Compound & Symmetry & System & Theory & Remark & Isotropic ¹⁹⁵Pt hyperfine coupling constant A_iso [MHz] \\
\hline
β-Si₃N₄ & - & platinum-for-silicon substitution, charge -1, spin 1/2, about C1 symmetry, nucleus: Pt with 4 N at 1.97 to 2.12 Å, part of the defect and with the most spin & HSE06 & transition-metal guests' couplings missed their lab check; much of the isotropic part may be the PAW potential's error; the orbital term is left out, and may be large & -495 \\
InGaZnO₄ & P2/m & platinum-for-gallium substitution, Ga and Zn ordered in rows, charge +2, spin 1/2, about C1 symmetry, nucleus: Pt with 5 O at 1.85 to 2.03 Å, part of the defect and with the most spin & PBEsol on HSE06 geometries & transition-metal guests' couplings missed their lab check; much of the isotropic part may be the PAW potential's error; the orbital term is left out, and may be large & -621 \\
diamond cubic Si & - & interstitial oxygen adjacent to platinum on a lattice site, charge -1, spin 1/2, about Cs symmetry, nucleus: Pt with 4 Si at 2.29 to 2.34 Å, part of the defect and with the most spin & HSE06 & transition-metal guests' couplings missed their lab check; sensitive to the k-mesh; much of the isotropic part may be the PAW potential's error; rough, as it's sensitive to the k-mesh; the orbital term is left out, and may be large & -442 \\
B4 ZnO & - & platinum-for-zinc substitution, charge +2, spin 1, about C3v symmetry, nucleus: Pt with 5 O at 2.00 to 2.03 Å, part of the defect and with the most spin & HSE06 & transition-metal guests' couplings missed their lab check; the ground state is unsure; much of the isotropic part may be the PAW potential's error; the orbital term is left out, and may be large & -1226 \\